According to r2SCAN ΔSCF on HSE06 geometries, an O atom (bonded to 2 Si at 1.64 to 1.66 Å with an angle of 139°; 2.0 Å from the defect's centre; 0.1 Å into the Si from the Si/SiO2 interface at the channel's lower face) at a Si dangling bond (backed by two Si and one O) with added F (charge 0; 0.2 Å into the amorphous SiO2 from the Si/SiO2 interface at the channel's lower face) in a stack of HfO2/nitrided SiO2 on Si(001) (remark: atoms' shifts narrowly missed their lab check; one small model of the interface; includes this model's interface dipole) has a core-level O 1s binding-energy shift (relative to the mean line inside the amorphous SiO2 on the channel's upper face without the defect) of -0.71 eV.
At the HSE06 level, Be on Si's site next to Mg on Si's site in 4H-SiC (P63mc) (4H polytype, charge 0, spin 1, on the hexagonal site of Si and the hexagonal site of Si, about C1 symmetry, nucleus: Mg with 4 C at 2.13 to 2.16 Å, part of the defect, 2.13 Å from the atom with the most spin) (remark: may be spin-contaminated) shows a quadrupole coupling eQVzz/h of ²⁵Mg of -4.04 MHz, a field-gradient asymmetry η of 0.51, a net spin on the atom (in its Voronoi cell) of 0.137 electrons, a net s spin on the atom (in its PAW sphere) of -0.009 electrons, a net p spin on the atom (in its PAW sphere) of 0.049 electrons and a net d spin on the atom (in its PAW sphere) of 0.017 electrons.
At the rev-vdW-DF2 level, AbC/CbA-stacked HfSSe over ZrS2 (Se, Hf and S planes from the bottom up) (sites lettered from the bottom, anions in capitals, strained to a common lattice) (remark: not checked against measurements) shows an electrostatic potential step (vacuum above minus below) of 109.5 mV.
According to LDA, AlGaTe3 quintuple layer of α-In2Se3 type (Te-Ga-Te-Al-Te from the top) (the polar form is the one with its fourfold metal below, in a form with sixfold metals and the middle anion off-centre, on its own relaxed lattice) (remark: not checked against measurements; rough, as the gap is nearly or fully closed; the gap closes away from the polar form, so it's sensitive to the k-mesh; the polar form is unstable) has an energy relative to the polar form of -158.36 meV per 5-atom cell.
At the r2SCAN level, one F atom captured by the Si monovacancy in NiSi2 (nickel silicide) (Fm-3m, #225) (F next to 1 Si and 1 Ni) shows a Bader charge of F of -0.90 e and a Bader volume of F of 10.5 Å³.
At the rev-vdW-DF2 level, an overlayer of CH on Al-terminated Ni2Al3(10-11) (1.21 nm² cell) shows a work function (5.8 per nm²) of 3.58 eV, a mean Bader charge per adsorbate (5.8 per nm²) of -2.17 e, a work function (8.3 per nm²) of 3.83 eV and a mean Bader charge per adsorbate (8.3 per nm²) of -2.12 e.
At the r2SCAN level, Ti replacing Al at the coincidence heterointerface of NiAl(110) and the Si-terminated (111) face of 3C-SiC (substituting on the most open Al site, one solute atom per 1.16 nm², matched at 10:14 surface cells, rotated by 10.9°, SiC strained by 1.4% and -0.6%) (remark: not checked against measurements; an idealized interface, with no sites tried inside the SiC) shows a segregation energy from a substitutional site in bulk NiAl (negative if bound) of 0.21 eV.
According to HSE06 on r2SCAN geometries, a Zn atom (bonded to 4 O; 2.99 Å from the defect) at interstitial H (charge +1; as a hydroxyl; nearest metals Ga at 2.5 Å, In at 2.6 Å, In at 2.7 Å, Ga at 2.9 Å and Zn at 3.0 Å) in amorphous In-Ga-Zn-O (In:Ga:Zn = 1:1:2) (remark: such values missed their lab check; a learned potential made the glass) has a quadrupole coupling C_Q of ⁶⁷Zn of -11.8 MHz.
According to r2SCAN, Cu substituting for Si at the coincidence interface of tetragonal WSi2(110) with Ti-terminated TiN(111) (one solute atom per 0.71 nm², matched at 4:9 surface cells, rotated by 0.2°, TiN strained by 1.2% and 0.4%) (remark: this method missed its lab check; an idealized interface, with no sites tried inside the TiN; the conductor would break within itself first) has a Rice-Wang change in the work of separation per solute atom (negative if embrittling) (solute on the WSi2 fracture surface) of -0.40 eV and a change in the work of separation per area (solute on the WSi2 fracture surface) of -0.09 J/m².
According to LDA on r2SCAN+rVV10 geometries, F in place of N at the 180° domain wall on (21-30) in wurtzite GaN (an IDB* with a kink every 2½ cells, whose step moves those kinks, charge +2, one defect per 87 Å² of wall) (remark: not checked against measurements; uncorrected for its images' field, which can attract the wall) has a barrier for the wall to step through the defect (easier direction) of 0.685 eV, a barrier for the wall to step through the defect (harder direction) of 0.691 eV, a highest overall climb for the wall to pass the defect (easier direction) of 1.503 eV and a highest overall climb for the wall to pass the defect (harder direction) of 1.586 eV.
At the r2SCAN-D4/SMD//B3LYP-D4 level, the Si-N cleavage reaction in silicon nitride wet etching by aqueous OH⁻ (model cluster Si(NH2)2(OH)-NHSiH3) (6 further explicit waters, etchant at 1 mol/L, associative path) (remark: this method missed its lab check; the change with temperature is unreliable; ωB97M-V's Si-N barriers are far below those from measured etch rates) shows a log10 of the Eyring rate per bond in s⁻¹ (80 °C, 1 mol/L of etchant) of 4.3.
According to PBEsol, Sb at the Σ9 (221)[1-10] symmetric tilt grain boundary in bcc Mo (one solute atom per 0.89 nm²) (remark: only its sign in r2SCAN was checked against measurements) has a Rice-Wang change in the work of separation per solute atom (negative if embrittling) (solute at its most stable site on either fracture surface) of -2.32 eV.
At the PBEsol ΔSCF on r2SCAN geometries level, the H_i–V_Zn complex in cubic ZnSe (charge -1, atom: Se with 1 H at 1.48 Å and 3 Zn at 2.50 to 2.51 Å, 1.5 Å from the defect) (remark: such values missed their lab check, which had only other elements) shows a core-level Se 3d binding-energy shift (relative to the perfect crystal) of 0.56 eV.
According to r2SCAN on HSE06 geometries, the Li_i–B_Si complex in quartz (SiO2) (P3_221, #154) (charge -1, spin 1/2, about C1 symmetry, nucleus: Li with 3 O at 1.86 to 2.09 Å, 1 B at 2.42 Å and 1 Si at 2.60 Å, part of the defect, 2.6 Å from the atom with the most spin) (remark: this charge is never the stable one) has an isotropic ⁷Li hyperfine coupling a of 36.8 MHz, an axial ⁷Li hyperfine coupling b (A∥ = a + 2b) of 4.11 MHz, a quadrupole coupling eQVzz/h of ⁷Li of 0.16 MHz and a net spin on the atom (in its Voronoi cell) of 0.182 electrons.
At the DD-RSH-CAM level, the Mg_Al defect in ordered AlSb0.5As0.5 (P-4m2, #115) (an ordered alloy) (remark: a further charge may be stable; this method missed its lab check) shows a highest stable charge of 0.00 e and a lowest stable charge of -1 e.
At the TASK on r2SCAN geometries level, cubic ZnS (F-43m) with Al on 6.25% of the Zn sites (1.6×10²¹ cm⁻³) (periodic array of neutral dopants, at the undoped r2SCAN lattice, no spin-orbit coupling) (remark: the same calculation in HSE06 missed its lab check) shows a theoretical change in the band gap on doping (between the host-like band edges) of 0.002 eV.